the rhombohedral Ti4C3N (01-18) surface (No. 166) was studied in r²SCAN, where its E_surf equals 1.66 J/m^2.
Within r²SCAN, tetragonal Sc4In2O (No. 139) is found to have a luminous transmittance in daylight (10 nm film) of 34 %, a localised surface plasmon Q factor (−ε1/ε2) for 633 nm light of 0.11, a reflectance at 633 nm of 52 %, a difference in %R between polarizations (λ = 633 nm) of 1 points, a ⟨ε2^inter⟩ (λ = 800–2500 nm) of 32.4 and an average C_abs/V of a small sphere in water (λ = 700–1350 nm) of 5.2 μm² per μm³.
orthorhombic Rb2SbF5 (No. 63) was studied in HSE06, of the electrons alone, at long wavelengths, where its double refraction equals 0.047 and its index of refraction (n) equals 1.476.
the tetragonal AgCuZnSnTe4 (112) surface (No. 82) was studied in r2SCAN+rVV10 (remark: may be polar), where its E_surf equals 0.48 J/m^2.